Computed values

r2SCAN+rVV10 run on Cs3KAu2As2 in Pm, monoclinic, 197Au Mössbauer spectrum finished: Mössbauer quadrupole splitting of gold = -5.69 mm/s, Vzz at the Au nucleus = -53.6 ×10²¹ V/m², electric field gradient asymmetry η at the gold nucleus = 0.01
r2SCAN+U run on Ni3Se4O10Cl2 in C2/m, monoclinic, temperature: 300 K finished: specific-heat-weighted anharmonic phonon linewidth in percent of frequency = 4.0
r2SCAN meta-GGA run on Y4PtIn3 in P4/mmm finished: Vzz at the Pt nucleus = 3.98 ×10²¹ V/m², electric field gradient asymmetry η at the platinum nucleus = 0.00
r2SCAN with spin–orbit coupling run on Ge5Si11 in P1, triclinic (remark: The undoped crystal's own electrons and holes change the coefficient by 10 μV/K or more up to 10¹⁹ per cm³ at 900 K, and the second set's often at heavier doping and lower temperature too. Those values hang on the gap, and on giving electrons and holes the same relaxation time. r2SCAN usually makes a gap too narrow. HSE06 gives these bands a gap of 1.03 eV) finished: thermoelectric power of the undoped crystal at 900 K = -4 μV/K
r2SCAN+rVV10 run on BAs(111)B [F-43m] covered by BeS(111)A [F-43m], coincidence cell 4 finished: interface dipole = 0.12 eV
r2SCAN meta-GGA run on BaMgIrAl2 in P4/mmm, tetragonal, 193Ir Mössbauer spectrum finished: Mössbauer quadrupole splitting of iridium = 0.68 mm/s, Vzz at the Ir nucleus = 4.42 ×10²¹ V/m², electric field gradient asymmetry η at the iridium nucleus = 0.00
r2SCAN with spin–orbit coupling run on Nb2FeNi3 in P63/mmc finished: magnetocrystalline anisotropy constant = -0.40 MJ/m³, MCA energy = -0.048 meV per magnetic atom
r2SCAN meta-GGA run on BaInIO6 in P312, trigonal finished: u_rms of Ba along c at 298 K = 0.081 Å, Ba RMS displacement ⊥ c at 298 K = 0.102 Å, u_rms of In along c at 298 K = 0.102 Å, In RMS displacement ⊥ c at 298 K = 0.073 Å, u_rms of I along c at 298 K = 0.085 Å, I RMS displacement ⊥ c at 298 K = 0.068 Å
r2SCAN with HSE06 band edges run on Mg4TiN4 in P-1, triclinic, native Ti interstitial, at the chemical potential limit most favorable to the defect (remark: further charges may be stable) finished: defect formation energy with EF halfway between the VBM and CBM = 2.32 eV
DD-RSH-CAM run on Ba4Ti3O10 in Fmm2, orthorhombic, Nb on the Ti site, 4a (0, 0, 0.49) (remark: further charges may be stable) finished: charge-state transition level (+1/0) under the CBM = 0.80 eV
r2SCAN meta-GGA run on CrSb2 in P-1, triclinic finished: Fermi-level density of states = 0.17 per eV per atom
r2SCAN meta-GGA run on K2SrV4O12 in P4/nbm, tetragonal finished: Frohlich constant for electrons = 10.5